DFT results

According to PBEsol, 12.5 cat.% La + 6.25 cat.% Si co-doped tetragonal HfO$_2$ (P42/nmc) with compensating O vacancies on 3.12% of O sites (zero pressure, one Hf$_{26}$La$_4$Si$_2$O$_{62}$ SQS) (remark: not checked against measurements; the tetragonal cell is distorted, and is tetragonal only on average) has a shortest pseudocubic lattice parameter of 5.118 angstrom, a pseudocubic lattice parameter b$_{pc}$, with a$_{pc}$ ≤ b$_{pc}$ ≤ c$_{pc}$ of 5.162 angstrom and a longest pseudocubic axis of 5.171 angstrom.

At the r²SCAN+rVV10 level, polar orthorhombic (Pca21) HfO2 with Sc on 6.25% of the cation sites and compensating vacancies on 1.56% of the O sites (clamped to the polar phase's (001) plane at +1% biaxial strain, in its own lowest orientation, one quasi-random Hf30Sc2O63 cell) (remark: not checked against measurements) shows a shortest pseudocubic lattice parameter of 4.995 angstrom, a pseudocubic lattice parameter b$_{pc}$, with a$_{pc}$ ≤ b$_{pc}$ ≤ c$_{pc}$ of 5.069 angstrom and a longest pseudocubic axis of 5.276 angstrom.

According to r²SCAN+rVV10, antipolar orthorhombic (Pbca) ZrO2 with Ga on 12.5% of the cation sites and compensating vacancies on 3.12% of the O sites (clamped to the polar phase's (111) plane at 0% biaxial strain, in its own lowest orientation, one quasi-random Zr28Ga4O62 cell) (remark: not checked against measurements) has a shortest pseudocubic lattice parameter of 5.022 angstrom, a pseudocubic lattice parameter b$_{pc}$, with a$_{pc}$ ≤ b$_{pc}$ ≤ c$_{pc}$ of 5.072 angstrom and a longest pseudocubic axis of 5.243 angstrom.

At the r²SCAN level, polar orthorhombic (Pca21) Hf0.5Zr0.5O2 (clamped to the polar phase's (101) plane at -2% biaxial strain, in its own lowest orientation, one quasi-random Hf16Zr16O64 cell) (remark: not checked against measurements) shows a shortest pseudocubic lattice parameter of 4.950 angstrom, a pseudocubic lattice parameter b$_{pc}$, with a$_{pc}$ ≤ b$_{pc}$ ≤ c$_{pc}$ of 5.073 angstrom and a longest pseudocubic axis of 5.264 angstrom.

According to r²SCAN, Hf$_{0.5}$Zr$_{0.5}$O$_2$:La,Cl (P21/c monoclinic) with 6.25% cation-site La and 3.12% anion-site Cl (zero pressure, one Hf$_{15}$Zr$_{15}$La$_2$O$_{62}$Cl$_2$ SQS) (remark: not checked against measurements) has a shortest pseudocubic lattice parameter of 5.179 angstrom, a pseudocubic lattice parameter b$_{pc}$, with a$_{pc}$ ≤ b$_{pc}$ ≤ c$_{pc}$ of 5.300 angstrom and a longest pseudocubic axis of 5.314 angstrom.

At the PBEsol level, antipolar orthorhombic (Pbca) HfO$_2$ doped with 6.25 cat.% In, charge-compensated by oxygen vacancies on 1.56% of the O sites (Hf$_{30}$In$_2$O$_{63}$ SQS supercell, one configuration, matched to the polar phase's (001) plane at 0% biaxial strain, own lowest-energy orientation) (remark: not checked against measurements) shows a shortest pseudocubic lattice parameter of 5.028 angstrom, a pseudocubic lattice parameter b$_{pc}$, with a$_{pc}$ ≤ b$_{pc}$ ≤ c$_{pc}$ of 5.042 angstrom and a longest pseudocubic axis of 5.231 angstrom.

According to r²SCAN, erbium-doped ZrO$_2$ in the polar Pca2_1 phase, Er on 6.25% of cation sites with compensating V_O on 1.56% of O sites (Zr$_{30}$Er$_2$O$_{63}$ SQS supercell, one configuration, matched to the polar phase's (111) plane at 0% biaxial strain, own lowest-energy orientation) (remark: not checked against measurements) has a shortest pseudocubic lattice parameter of 5.087 angstrom, a pseudocubic lattice parameter b$_{pc}$, with a$_{pc}$ ≤ b$_{pc}$ ≤ c$_{pc}$ of 5.130 angstrom and a longest pseudocubic axis of 5.290 angstrom.

According to PBEsol, cation-codoped polar orthorhombic Hf$_{0.5}$Zr$_{0.5}$O$_2$ containing Y (6.25% of cation sites) and Ta (6.25% of cation sites) (Hf$_{14}$Zr$_{14}$Y$_2$Ta$_2$O$_{64}$ SQS supercell, one configuration, matched to the polar phase's (001) plane at 0% biaxial strain, own lowest-energy orientation) (remark: not checked against measurements) has a shortest pseudocubic lattice parameter of 5.044 angstrom, a pseudocubic lattice parameter b$_{pc}$, with a$_{pc}$ ≤ b$_{pc}$ ≤ c$_{pc}$ of 5.066 angstrom and a longest pseudocubic axis of 5.247 angstrom.

At the PBEsol level, antipolar orthorhombic (Pbca) ZrO2 with uncompensated vacancies on 1.56% of the O sites (clamped to the polar phase's (001) plane at +2% biaxial strain, in its own lowest orientation, Zr32O63 cell) (remark: not checked against measurements) shows a shortest pseudocubic lattice parameter of 4.936 angstrom, a pseudocubic lattice parameter b$_{pc}$, with a$_{pc}$ ≤ b$_{pc}$ ≤ c$_{pc}$ of 5.152 angstrom and a longest pseudocubic axis of 5.360 angstrom.

According to r²SCAN+rVV10, antipolar orthorhombic (Pbca) HfO2 with Be on 3.12% of the cation sites and compensating vacancies on 1.56% of the O sites (clamped to the polar phase's (111) plane at +2% biaxial strain, in its own lowest orientation, one quasi-random Hf31BeO63 cell) (remark: not checked against measurements) has a shortest pseudocubic lattice parameter of 5.058 angstrom, a pseudocubic lattice parameter b$_{pc}$, with a$_{pc}$ ≤ b$_{pc}$ ≤ c$_{pc}$ of 5.072 angstrom and a longest pseudocubic axis of 5.267 angstrom.

At the HSE06 level, ZrO$_2$:V,N (P21/c monoclinic) with 6.25% cation-site V and 3.12% anion-site N (zero pressure, one Zr$_{30}$V$_2$O$_{62}$N$_2$ SQS) (remark: not checked against measurements) shows a shortest pseudocubic lattice parameter of 5.147 angstrom, a pseudocubic lattice parameter b$_{pc}$, with a$_{pc}$ ≤ b$_{pc}$ ≤ c$_{pc}$ of 5.165 angstrom and a longest pseudocubic axis of 5.323 angstrom.

According to LDA, La-substituted m-phase HfO$_2$ (P21/c) with a La cation fraction of 6.25% and a compensating O-vacancy fraction of 1.56% (Hf$_{30}$La$_2$O$_{63}$ SQS supercell, one configuration, matched to the polar phase's (111) plane at +3% biaxial strain, own lowest-energy orientation) (remark: not checked against measurements) has a shortest pseudocubic lattice parameter of 4.950 angstrom, a pseudocubic lattice parameter b$_{pc}$, with a$_{pc}$ ≤ b$_{pc}$ ≤ c$_{pc}$ of 5.108 angstrom and a longest pseudocubic axis of 5.304 angstrom.

At the r²SCAN+rVV10 level, Ga/P co-substituted Hf$_{0.5}$Zr$_{0.5}$O$_2$ (monoclinic, P21/c) with cation fractions of 9.38% and 9.38%, respectively (zero pressure, one Hf$_{13}$Zr$_{13}$Ga$_3$P$_3$O$_{64}$ SQS) (remark: not checked against measurements) shows a shortest pseudocubic lattice parameter of 5.080 angstrom, a pseudocubic lattice parameter b$_{pc}$, with a$_{pc}$ ≤ b$_{pc}$ ≤ c$_{pc}$ of 5.187 angstrom and a longest pseudocubic axis of 5.352 angstrom.

At the HSE06 level, monoclinic (P21/c) HfO2 with Mg on 3.12% of the cation sites, compensating vacancies on 1.56% of the O sites and uncompensated vacancies on 3.12% of the O sites (stress-free, one quasi-random Hf31MgO61 cell) (remark: not checked against measurements) shows a shortest pseudocubic lattice parameter of 5.124 angstrom, a pseudocubic lattice parameter b$_{pc}$, with a$_{pc}$ ≤ b$_{pc}$ ≤ c$_{pc}$ of 5.165 angstrom and a longest pseudocubic axis of 5.282 angstrom.

At the LDA level, ZrO$_2$ + 12.5 at.% Ti (cation basis), orthorhombic Pbca, antipolar (Zr$_{28}$Ti$_4$O$_{64}$ SQS supercell, one configuration, matched to the polar phase's (001) plane at -2% biaxial strain, own lowest-energy orientation) (remark: not checked against measurements) shows a shortest pseudocubic lattice parameter of 4.872 angstrom, a pseudocubic lattice parameter b$_{pc}$, with a$_{pc}$ ≤ b$_{pc}$ ≤ c$_{pc}$ of 5.082 angstrom and a longest pseudocubic axis of 5.177 angstrom.

At the PBEsol level, yttrium-doped HfO$_2$ in the polar Pca2_1 phase, Y on 12.5% of cation sites with compensating V_O on 3.12% of O sites (Hf$_{28}$Y$_4$O$_{62}$ SQS supercell, one configuration, matched to the polar phase's (111) plane at -2% biaxial strain, own lowest-energy orientation) (remark: not checked against measurements) shows a shortest pseudocubic lattice parameter of 5.043 angstrom, a pseudocubic lattice parameter b$_{pc}$, with a$_{pc}$ ≤ b$_{pc}$ ≤ c$_{pc}$ of 5.079 angstrom and a longest pseudocubic axis of 5.191 angstrom.